First-principles data

vdW-DF-cx run on La2Pd2SnAs (P-6m2), at 2 GPa finished: V/N = 23 Å³ per atom